First-principles data

diffusion of the Si self-interstitial along the (114)[1-10] symmetric tilt grain boundary in C11b MoSi2
functional: RPBE
remark: not checked against measurements
migration barrier in the easiest direction minus the bulk's, plus the segregation energy: -3.17 eV

W monomer on Ru(0001) with a quarter of the first-layer atoms replaced by Ag
functional: transition-state theory on RPBE with PBEsol's prefactor
remark: not checked against measurements; the added element's arrangement is assumed; the prefactor is assumed, and may be tenfold off
k_ex per path, adatom ↔ surface atom (T = 25 °C): 3.9e-21 s⁻¹
k_ex per path, adatom ↔ surface atom (T = 100 °C): 1.5e-14 s⁻¹
k_ex per path, adatom ↔ surface atom (T = 250 °C): 5.2e-07 s⁻¹
k_ex per path, adatom ↔ surface atom (T = 400 °C): 0.0077 s⁻¹

4-atom titanium nucleus on the clean GaN(10-10) surface, lowest-energy structure found, unreacted with the surface
functional: DFT-PBEsol
remark: the same calculation in r2SCAN+rVV10 missed its lab check; rests on an intact structure that is metastable against reacting with the surface; the flat form isn't level
E/atom above the bulk metal: 0.71 eV
binding energy per atom relative to free atoms (positive = bound): 5.11 eV

Si(111)–CH3 (one Si–CH3 bond on each surface Si), F atom (bonded to C of the surface) of reacted ClF3 (split into ClF (with no bond to the surface), CH3F (with CH3 from the slab, with no bond to the surface) and F (on Si)), adsorption density 0.87 nm⁻²
functional: r2SCAN on r2SCAN+rVV10 geometries
remark: other products may be lower; less sure, as electrons probably drifted into a level that the hole pulls down
Bader charge on core-ionised F, counting the hole's positive charge: 0.07 e
Bader electrons gained by the adsorbate upon core-hole creation (overestimates the charge transfer): 0.27

dissociation of adsorbed Al(C2H5)2Cl into adsorbed Al(C2H5)Cl and C2H5 on the Al-terminated (110) surface of D0₂₃ ZrAl3
functional: r2SCAN+rVV10//rev-vdW-DF2
remark: the same calculation in rev-vdW-DF2 missed its lab check; no saddle was found on the path; the top lies below the separated reactants or products
maximum energy along the proposed reaction path, relative to the adsorbed reactant: -0.01 eV
apparent activation energy along the proposed path, relative to the reactant in the gas phase: -1.77 eV

gaseous P(SiMe3)Cl2⁻, doublet, anion of: dichloro(trimethylsilyl)phosphine
functional: ωB97X-D3(BJ)
zero-point energy E_ZP: 3.116 eV

clean anatase TiO2(101), band of the Mo-O stretch of O bonded to Mo and two Ti (one mode per cell) at the reacting site before the step MoO2Cl* → MoO2* + Cl* (earlier: MoO2Cl2 dissociates at its bond to Cl), cell area 1.2 nm²
functional: DFT-PBEsol
remark: not checked against measurements
infrared intensity I_⊥ (per cell, field perpendicular to the surface plane): 58 km/mol

cubic Y2O3 in Ia-3, nitrogen incorporated on the oxygen sublattice (N_O), spin state with total moment 1 μB for defect charge 0 and 0 μB for defect charge -1
functional: DD-r2SCAN
remark: the host also self-traps holes; from an extrapolated curve; such barriers missed their lab check, and real ones can be far lower
classical barrier for hole capture at charge state -1 (configuration-coordinate diagram): 1.18 eV

rhombohedral Bi2Te3 in R-3m, manganese at an interstitial site (Mn_i)
functional: r2SCAN+rVV10
net atomic charge of Mn from Bader analysis, defect charge state +2: 0.99 e

a bilayer of MoSSe (Se-Mo-S from the bottom) on MoSSe (S-Mo-Se from the bottom) in AbA BcB stacking, at -4% biaxial strain, sites lettered from the bottom, anions in capitals
functional: rev-vdW-DF2
remark: not checked against measurements
energy of the valence band top measured from the vacuum level above: -6.102 eV
conduction band minimum relative to the top vacuum level: -4.865 eV

gaseous SnBrI, name: bromoiodotin
functional: G0W0@ωB97X-D3(BJ)//ωB97X-D3(BJ)
remark: not checked against measurements
binding energy of the occupied level numbered 2 from the HOMO, degenerate sets counted once: 9.7 eV
binding energy of the occupied level numbered 3 from the HOMO, degenerate sets counted once: 10.0 eV
binding energy of the occupied level numbered 4 from the HOMO, degenerate sets counted once: 11.0 eV
binding energy of the occupied level numbered 5 from the HOMO, degenerate sets counted once: 11.7 eV
binding energy of the occupied level numbered 6 from the HOMO, degenerate sets counted once: 15.3 eV
binding energy of the occupied level numbered 7 from the HOMO, degenerate sets counted once: 21.0 eV

H_i near the interface between amorphous SiO2 and β-Ga2O3(010), 5.3 Å into the β-Ga2O3 from interface 2, bonded to 1 O at charge +1, bonded to 1 O at charge -1
functional: TASK
remark: one site in one model; the H stays a proton, with its electrons on the stack's own atoms; the same calculation in HSE06 missed its lab check
(+1/-1) trap energy level above the β-Ga2O3 valence band (E_T − E_V): 3.63 eV

GaAs:Zr (F-43m, [Zr] = 1.4×10²¹ cm⁻³, 6.25% of the Ga sublattice), neutral dopants arranged periodically, fixed undoped r2SCAN cell, without spin-orbit interaction
functional: HSE06 on r2SCAN geometries
remark: not checked against measurements
energy separation of the L valley from the lowest conduction band minimum in the undoped crystal: 0.414 eV
doping-induced shift of the L valley relative to the conduction band edge: -0.096 eV

m-HfO2, palladium incorporated on the hafnium sublattice (Pd_Hf), charge -1, spin 1/2, about C1 symmetry, nucleus: O with 3 Hf at 2.07 to 2.18 Å and 1 Pd at 2.24 Å, 2.24 Å from the atom with the most spin
functional: DD-PBE0 on HSE06 geometries
¹⁷O Fermi contact term: -71.8 MHz
¹⁷O dipolar hyperfine coupling T (A∥ = a_iso + 2T): -16.3 MHz
eQV_zz/h at the ¹⁷O nucleus: -2.06 MHz
Voronoi spin population of the atom: 0.103 electrons

β-phase Si3N4(0001) at coverages of 6.0 NH2 nm⁻² and 6.0 NH nm⁻², reaction Ga-N-H* + TiCl4 → Ga-N-TiCl3* + HCl (next cycle's ligand exchange; following N-H* + GaMe3 → N-GaMe2* + CH4 and then N-GaMe2* + NH3 → N-GaMe(NH2)* + CH4 and then N-GaMe(NH2)* + NH3 → N-Ga(NH2)2* + CH4; the grafted Ga is bonded to one N and one NH2 of the surface), 1.50 nm² supercell
functional: transition-state theory on RPBE//r2SCAN+rVV10
remark: r2SCAN+rVV10 missed its lab check on barriers; a higher saddle may lie on the way; the products lie above the transition state
log10 of the rate constant (s⁻¹) for reaction from the adsorbed state at 100 °C: 0.7
log10 of the rate constant (s⁻¹) for reaction from the adsorbed state at 200 °C: 3.2
log10 of the rate constant (s⁻¹) for reaction from the adsorbed state at 300 °C: 4.8
log10 of the rate constant (s⁻¹) for reaction from the adsorbed state at 400 °C: 5.9

Ir1 Si1 in Pnma, interstitial chlorine (Cl_i) diffusion, fastest direction: [010], at 1 bar HCl and 1 bar H2, dilute limit, compound formation neglected
functional: PBEsol + harmonic transition-state theory on rescaled r2SCAN geometries and vibrations
remark: not checked against measurements; the small cell strains the interstitial, raising its energy; the small cell strains the saddle, raising its energy
log10 P (permeability in atoms/m/s, T = 100 °C): -70.2
log10 P (permeability in atoms/m/s, T = 400 °C): -31.5
log10 P (permeability in atoms/m/s, T = 800 °C): -13.5

a Ge dangling bond (backed by two Si and one Ge) with N in place of the Ge near the interface of SiO2 on relaxed Si0.5Ge0.5(001), 1.4 Å into the Si0.5Ge0.5 from interface 1
functional: DFT-r2SCAN
remark: one site in one model; one charge is only metastable; includes a wider rearrangement of the stack; the same calculation in HSE06 missed its lab check
+2/+1 trap level above the Si0.5Ge0.5 valence band edge: -0.47 eV
+2/0 trap level above the Si0.5Ge0.5 valence band edge: -0.94 eV
+1/0 trap level above the Si0.5Ge0.5 valence band edge: -1.41 eV

amorphous oxide with a metal composition of In:Ga:Zn = 2:1:1, Ga atom (with a share of the trapped electrons; neighbours O at 1.88, 1.92 and 1.99 Å; nearest metal Zn at 2.55 Å; 1.58 Å from the defect) at an O vacancy with one H 3.1 Å away (charge -1; as H on metal; the missing O was bonded to 1 Ga and 2 Zn; the metals nearest to the vacant site are Zn at 1.6 Å, Ga at 1.6 Å, Zn at 2.2 Å, Zn at 2.6 Å and In at 3.3 Å)
functional: r2SCAN ΔSCF
remark: not checked against measurements; a learned potential made the glass; the structure isn't a minimum in HSE06; it may ionize in a larger cell; metals trap two of the electrons, and in HSE06 such forms are almost never as stable as charge +1; without the cell's charged background, about 0.2 eV higher per unit of positive charge
E_B(Ga 2p) − ⟨E_B(Ga 2p, defect-free film)⟩: -0.71 eV

reaction of the F⁻ ion with SiH(SiH3)F-H (a cluster model of Si) in water that breaks the Si-H bond, 3 additional explicit water molecules, 1 M etchant, associative mechanism
functional: ωB97M-V/C-PCM//B3LYP-D4
remark: this method missed its lab check
G_rel of the reactant complex (RC) at 25 °C, with the infinitely separated reactants set to zero: 30.8 kJ/mol
ΔG_IM relative to the sum of the isolated reactants (adduct intermediate, T = 25 °C): -5.2 kJ/mol
free energy of the second transition state (Si–H bond breaking and hydrogen transfer) with respect to the isolated reactants at 25 °C: 87.9 kJ/mol
free energy of the product complex with respect to the isolated reactants at 25 °C: -88.0 kJ/mol

SiO2 (amorphous, surface OH: 4.1 nm⁻²), band of the C-C stretch of CH2 bonded to C and Si (mixed with the C-C stretch of CH3 bonded to C; rock of CH3 bonded to C; one mode per cell) at the reacting site before the step O-H* + O-Si(nPr)Cl2* → (O)2Si(nPr)Cl* + HCl (earlier: Si(nPr)Cl3 binds at O-H and loses Cl as HCl), cell area 1.5 nm²
functional: DFT-PBEsol
remark: one small patch, and a learned potential made the glass
mean length of the bonds involved in the stretch: 1.531 Å

clean Mo(110) surface after addition of 14.3 H/nm², recoil ejection of H from the surface, PKA: outermost H with 3 H–Mo bonds to the surface, direction: outward normal, cell: 0.84 nm², temperature: 0 K
functional: RPBE on r2SCAN geometries
remark: the same calculation in r2SCAN missed its lab check on differences between elements' cohesive energies
energy cost of removing a neutral hydrogen atom with all atomic positions fixed: 2.89 eV

N on O's site in amorphous In-Ga-Zn oxide (In:Ga:Zn = 1:2:1), at an O site originally bonded to Ga at 1.82 Å, Ga at 1.87 Å, In at 2.08 Å, Fermi level at the conduction band minimum, against ½N2 and ½O2
functional: HISS
remark: a learned potential made the glass; not checked against measurements, and a related check on crystals missed; one site in one model; includes a lasting rearrangement of the glass
formation energy in charge state +1: 6.51 eV

Zn substituting for Al at the (211) twin boundary of θ-CuAl2, 1.36 at/nm² of solute
functional: r2SCAN + Landauer transport
remark: this method missed its lab check on pure metals' clean boundaries; may include another fault beside the boundary; may not be converged
segregation-induced change in GB specific resistance: 0.035 fΩ m²
Sharvin-corrected specific resistance: 0.949 fΩ m²
R̄: 47.5 %
area-normalized Landauer conductance: 0.4999 ×10¹⁵ S/m²

amorphous Ga-Zn oxide (Ga:Zn = 5:1), Zn atom (bonded to 4 O; 3.08 Å from the defect) at interstitial H (charge -1; as a hydroxyl; nearest metals Ga at 2.3 Å, Ga at 2.4 Å, Ga at 2.6 Å, Ga at 2.7 Å and Zn at 3.1 Å)
functional: HSE06 on r2SCAN geometries
remark: such values missed their lab check; a learned potential made the glass; metals trap two of the electrons
electric quadrupole interaction constant C_Q(⁶⁷Zn): -20.6 MHz